First-principles data

MoN (space group Pnma), Pd interstitial (Pd_i) | RPBE on r2SCAN geometries (remark: not checked against measurements; the perfect host can distort, which makes this less sure; it pushes an atom of N off its site) | solution energy (against bulk Pd): 7.29 eV
low-cristobalite SiO2(101) (NH2 coverage: 4.9 nm⁻²), band of the antisymmetric N-H stretch of weakly hydrogen-bonded NH2 bonded to Hf and Si (one mode per cell) at the reacting site after the step N-H* + HfCl4 → N-HfCl3* + HCl, simulation cell of 1.6 nm² | PBEsol (remark: not checked against measurements; one of several forms of this termination; the product may have lower forms; rough, from few k-points) | infrared intensity (per cell, summed over both in-plane directions): 42 km/mol
a-HfO2 with OH coverage of 6.7 nm⁻², surface Hf atom (bonded to 6 O, and to Cl of the adsorbate; 1.4 Å below the adsorbate-free surface's top heavy atom) beside intact adsorbed SiMe2Cl2, adsorbed at an areal density of 0.84/nm² | r2SCAN+rVV10 (remark: one small patch, and a learned potential made the glass; at best metastable, as a reacted form is lower; a bond of the surface opens) | shortest bond length Hf-O: 2.02 Å | longest bond length Hf-O: 2.22 Å | bond length Hf-Cl (to the adsorbate): 2.79 Å
pristine Ir(111), C atom (bonded to H and 2 C, and to Ir of the surface; one of 3 alike) of intact adsorbed HfCp(NMe2)3, adsorbed at an areal density of 0.98/nm² | PBEsol ΔSCF on r2SCAN+rVV10 geometries (remark: not checked against measurements; partly dissociated, with a bond stretched by over 18%) | core-level C 1s binding-energy shift (relative to C bonded to H, 2 C and Hf in gaseous HfCp(NMe2)3, after adding the adsorbate-free surface's work function): -0.52 eV
bare (0001) surface of α-Al2O3, ordered monolayer of the phosphonic acid C7H9O3P (R-PO(OH)2 → RPO3H* + H*, R = benzyl, H* on a surface anion), Γ = 2.56 molecules nm⁻², 1/cell | optB88-vdW on rev-vdW-DF2 geometries (remark: this kind of calculation missed its lab check; such changes were mostly too negative; protons moved, so the layer isn't quite the equation's product; includes a rearrangement of the surface) | change in work function on coating (the step in the vacuum level, with no band bending): -0.18 eV
interstitial carbon near the interface between amorphous HfO2 and the underlying amorphous InGaZn4O7, 1.1 Å into the amorphous InGaZn4O7 from interface 2, bonded to 3 O at charge +4, bonded to 1 In + 2 O at charge 0 | HSE06 (remark: one site in one model; its depth differs with its charge) | net spin moment (charge state +4): 0.00 μB | length of the C atom's shortest bond, to O (charge state +4): 1.224 Å | intrinsic atomic orbital (IAO) charge of the C atom (charge state +4): 0.75 e
Zn2SnO4 (P4122) with W on 12.5% of the Zn sites (3.1×10²¹ cm⁻³), periodic array of neutral dopants, site beside 6 O, at the undoped r2SCAN lattice, site symmetry 2, no spin-orbit coupling | TASK on r2SCAN geometries (remark: not checked against measurements; the Fermi level is uncertain) | Fermi level above the conduction band edge: 1.704 eV
amorphous TiSi2O6, one HCl molecule | transition-state theory on PBE0-D3(BJ) on r2SCAN+rVV10 geometries (remark: not checked against measurements; a learned potential made the glass; for the intact gas, which may also react with the glass; uncertain by an order of magnitude or more; a real film may be far more permeable; in some cells counted from a lower form of the glass) | log10 of the permeability in mol/(m s Pa) (dilute gas, 200 °C, median over 5 cells): -31.7 | log10 of the permeability in mol/(m s Pa) (dilute gas, 400 °C, median over 5 cells): -26.8 | log10 of the permeability in mol/(m s Pa) (dilute gas, 900 °C, median over 5 cells): -21.8
Rh(acac)(CO)2(a) → Rh(acac)(CO)(a) + CO(a) over Rh(211) carrying a preadsorbed O layer of 7.9 per nm², 1.78 nm² cell, acac: acetylacetonate | harmonic transition-state theory on rev-vdW-DF2 (remark: this method missed its lab check on clean surfaces' barriers; the surface itself rearranges; may be too fast, as any rise to the separated fragments isn't counted) | log10 of the forward rate constant in s⁻¹ (200 °C): 3.3 | log10 of the forward rate constant in s⁻¹ (300 °C): 4.8 | log10 of the forward rate constant in s⁻¹ (400 °C): 5.9
AlN, vacancy-B pair (VN–BAl), charge +2, Cs symmetry, local vibrational mode: the highest of 2 | r2SCAN | harmonic wavenumber: 961 cm-1 | harmonic wavenumber (¹⁰B in place of ¹¹B at the defect's B): 989 cm-1
hydroxylated wurtzite-phase ZnO(10-10) carrying 3.0 terminal and 3.0 bridging OH with 3.0 co-adsorbed H2O per nm², O atom (in C2H3O2; bonded to C, and to Zn of the surface) of reacted acetic acid (split into C2H3O2 (on Zn) and H (on O)), adsorbed at an areal density of 0.75/nm² | PBEsol ΔSCF on r2SCAN+rVV10 geometries (remark: other products may be lower) | core-level O 1s binding energy (from the vacuum level of the adsorbate-free surface, calibrated to one measured line): 536.32 eV | core-level O 1s binding-energy shift (relative to the substrate's own line): 1.27 eV
ZrO2(-111) (monoclinic, clean surface), C atom (bonded to 2 C and F) of intact adsorbed hexafluorobutadiene, adsorbed at an areal density of 0.75/nm² | HSE06 ΔSCF on r2SCAN+rVV10 geometries (remark: not checked against measurements; at best metastable, as a reacted form is lower) | core-level C 1s binding-energy shift (relative to C bonded to 2 C and F in gaseous C4F6): -1.88 eV